First-principles data

Q: What does DFT-HSE06 give for AsPO₄ (space group P2₁/m)?
A: The calculated least direct gap is 6.28 eV and the calculated band gap with spin-orbit coupling is 6.13 eV.

Task: estimate the r2SCAN+U result for K3InNp2O9 (space group P-3m1).
Answer: calculated least direct gap 2.46 eV and calculated band gap with spin-orbit coupling 1.80 eV

Task: estimate the DFT-HSE06 result for V6O7F5 (space group P1).
Answer: calculated least direct gap 1.68 eV

Task: estimate the DFT-r2SCAN result for the actinium copper rhodium oxide Ac₃Cu₂RhO₉ (space group C2/m).
Answer: calculated least direct gap 0.16 eV and calculated band gap with spin-orbit coupling 0.07 eV

Q: What does DFT-HSE06 give for Cs2Bi2ZnS5 (space group Pnma)?
A: The calculated least direct gap is 2.48 eV, the calculated band gap with spin-orbit coupling is 1.74 eV and the calculated least direct gap with spin-orbit coupling is 1.82 eV.

Q: What does r2SCAN+rVV10 give for the potassium mercury bromide KHg₂Br₄ (space group P1)?
A: The calculated least direct gap is 2.61 eV and the calculated band gap with spin-orbit coupling is 2.57 eV.

Task: estimate the DFT-HSE06 result for lutetium niobate (space group P2/c).
Answer: calculated least direct gap 5.22 eV and calculated band gap with spin-orbit coupling 4.94 eV

Q: What does DFT-HSE06 give for RuP₃O₉ (space group C2/c)?
A: The calculated least direct gap is 2.56 eV.